When CrInPbCl6 (space group P312) is calculated with r2SCAN+U+rVV10, the conduction-band density-of-states effective mass is 4.5 m₀, the NC (300 K) is 2.4e+20 cm⁻³, the energy separation to the next conduction band of the same spin is 0.06 eV, the hole effective mass is 1.9 m₀, the m*_DOS,h is 1.9 m₀ and the effective density of states in the valence band at 300 K is 6.8e+19 cm⁻³.